{"formula": "Mg2BiSbO6", "sg": "R-3", "xc": "HSE06", "calculated E_g (direct) [eV]": 3.902}